First-principles data

* monoclinic ScB2N3 (C2/m), (110) surface plane, d_slab = 7.6 Å: GGA-PBE mean distance to the nearest neighbour 1.517 Å, distance between the film's outermost nuclei 7.371 Å, shortest distance between two atoms 1.309 Å
* monoclinic InSb2S4Cl (C2/m), two-dimensional structure, 2 ML: r2SCAN+D3(BJ) mean distance to the nearest neighbour 2.530 Å, height between the outermost atoms 9.640 Å, mean spacing of the layers 5.691 Å
* rhombohedral AlMg (R-3m), (10-10) surface plane, d_slab = 8.8 Å: GGA-PBE mean distance to the nearest neighbour 2.875 Å, distance between the film's outermost nuclei 7.867 Å, shortest distance between two atoms 2.824 Å
* MnP-type NiGe, (010) surface plane, d_slab = 6.9 Å: GGA-PBEsol mean distance to the nearest neighbour 2.317 Å, distance between the film's outermost nuclei 5.153 Å, shortest distance between two atoms 2.304 Å
* TiNiSi4 (R-3m), (11-20) surface, 7.3 Å film: GGA-PBE mean distance to the nearest neighbour 2.346 Å, distance between the film's outermost nuclei 5.546 Å, shortest distance between two atoms 2.279 Å
* orthorhombic Mo2WNb2 (Fmm2), (010) surface plane, d_slab = 4.6 Å: GGA-PBE mean distance to the nearest neighbour 2.610 Å, distance between the film's outermost nuclei 2.370 Å, shortest distance between two atoms 2.477 Å
* monoclinic CuNi (C2/m), (100) surface plane, d_slab = 8.1 Å: GGA-PBEsol mean distance to the nearest neighbour 2.431 Å, distance between the film's outermost nuclei 6.154 Å, shortest distance between two atoms 2.397 Å
* orthorhombic ordered PdGe0.5Si0.5 (Pmma), (100) surface plane, d_slab = 9.8 Å: GGA-PBE mean distance to the nearest neighbour 2.491 Å, distance between the film's outermost nuclei 7.730 Å, shortest distance between two atoms 2.404 Å
* nickeline (NiAs), (11-20) surface plane, d_slab = 5.5 Å: GGA-PBE mean distance to the nearest neighbour 2.356 Å, distance between the film's outermost nuclei 3.688 Å, shortest distance between two atoms 2.320 Å
* tetragonal CdKSb (P4/nmm), (100) surface plane, d_slab = 14.4 Å: r2SCAN meta-GGA mean distance to the nearest neighbour 3.111 Å, distance between the film's outermost nuclei 12.28 Å, shortest distance between two atoms 2.806 Å
* monoclinic ordered W0.5Mo0.5S1.5Se0.5 (Cm), two-dimensional structure, 2 ML: r2SCAN+D3(BJ) mean distance to the nearest neighbour 2.419 Å, height between the outermost atoms 9.577 Å, mean spacing of the layers 6.311 Å
* rhombohedral ordered In0.4Ga0.2Al0.4As (R3m), (11-20) surface plane, d_slab = 6.2 Å: GGA-PBEsol mean distance to the nearest neighbour 2.500 Å, distance between the film's outermost nuclei 4.890 Å, shortest distance between two atoms 2.426 Å